compound & method & smallest cross-interface atomic separation [angstrom] & interface dipole [eV] \\
\hline
hexagonal TlInS2(0001) covered by hexagonal VB2(10-11) & r²SCAN+rVV10 & 2.66 & 1.31 \\
rhombohedral KLuS2(10-14) covered by hexagonal SrPd5(10-10) & r²SCAN+rVV10 & 2.28 & 1.50 \\